First-principles data

## PbPtF6 (space group R-3m), electrons
HSE06+SOC results
maximum PF/τ at 300 K: 3.6 ×10¹⁰ W/(m K² s)
maximum PF/τ at 600 K: 14 ×10¹⁰ W/(m K² s)
maximum PF/τ at 900 K: 30 ×10¹⁰ W/(m K² s)

## cadmium selenide (CdSe) (space group R3m, rhombohedral)
r2SCAN+rVV10 results
energy above the ground-state hull: 0.0 meV/atom
cohesive energy per atom: 2.74 eV/atom
mass per unit volume: 5.60 g/cm³
lab value: CdSe (P63mc): cohesive energy 2.46 eV per atom (Born-Haber cycle); CdSe (cadmoselite, wurtzite type, P63mc): density 5.66 g/cm³ (X-ray density)

## LiNO₃·3H₂O (space group Cmcm), electrons
HSE06+SOC results
Seebeck coefficient (1e+18 cm⁻³ doping, 300 K): -633 uV/K
Seebeck coefficient (1e+19 cm⁻³ doping, 300 K): -435 uV/K
Seebeck coefficient (1e+20 cm⁻³ doping, 300 K): -242 uV/K
Seebeck coefficient (1e+21 cm⁻³ doping, 300 K): -83 uV/K

## Au$_2$SrTe$_2$ (space group P-3m1, trigonal), at 300 K
r2SCAN+rVV10 results
remark: metallic, and in good metals electrons carry most of the heat; the lattice part leaves out scattering by electrons, so may be too high
lattice contribution to the thermal conductivity: 0.68 W m-1 K-1
isotope-pure lattice thermal conductivity (LTC): 0.68 W m-1 K-1
phonon thermal conductivity κ$_{ph}$ in grains of size 100 nm: 0.56 W m-1 K-1
lattice thermal diffusivity (D$_{lat}$): 0.49 mm²/s
C$_V$/V: 1.38 MJ/(m³ K)
heat-capacity-weighted mean anharmonic linewidth relative to frequency (%): 6.2

## Bi$_6$TiO$_{16}$P$_2$ (space group C2, monoclinic), valence-band holes
r2SCAN+SOC results
remark: The holes are so heavy that they may hop rather than move in bands, which the calculation assumes
Seebeck coefficient (1e+18 cm⁻³ doping, 900 K): 839 uV/K
Seebeck coefficient (1e+19 cm⁻³ doping, 900 K): 640 uV/K
Seebeck coefficient (1e+20 cm⁻³ doping, 900 K): 442 uV/K
Seebeck coefficient (1e+21 cm⁻³ doping, 900 K): 243 uV/K

## potassium beryllium phosphate (KBePO$_4$) (space group Pna2$_1$, orthorhombic), free carriers (electrons)
r2SCAN+SOC results
maximum PF/τ at 300 K: 3.1 ×10¹⁰ W/(m K² s)
maximum PF/τ at 600 K: 8.5 ×10¹⁰ W/(m K² s)
maximum PF/τ at 900 K: 16 ×10¹⁰ W/(m K² s)

## CrCoSe$_2$ (space group Pmm2, orthorhombic), at 600 K
r2SCAN+rVV10 results
cubic-to-harmonic force ratio in percent at classical thermal displacements: 29
% of heat-carrying phonon scattering from 4ph processes: 17
tunnelling contribution as a percentage of thermal conductivity: 1

## In$_2$Ca (space group P6$_3$/mmc, hexagonal)
r2SCAN results
dν/dP of the highest-wavenumber mode: 7.0 cm-1/GPa
−∂ln ν/∂ln V for the topmost phonon mode: 1.61
γ$_{min}$ for phonon modes with ω ≥ 50 cm-1: 0.7
bulk modulus of elasticity: 44 GPa